First-principles data

[DFT-HSE06] HfWO5 (space group Pmc21): theoretical direct gap E_g,dir = 2.015 eV